At the r2SCAN level, monoclinic Hf2ZrNi4As4 in Pm shows an average QTAIM charge of Hf of 1.67 e, an average QTAIM charge of Zr of 1.56 e, an average QTAIM charge of Ni of -0.21 e and an average QTAIM charge of As of -1.01 e.
According to r²SCAN+rVV10, tetragonal Ba5OSe4 in I4 has an average QTAIM charge of Ba of 1.44 e, an average QTAIM charge of O of -1.48 e and an average QTAIM charge of Se of -1.42 e.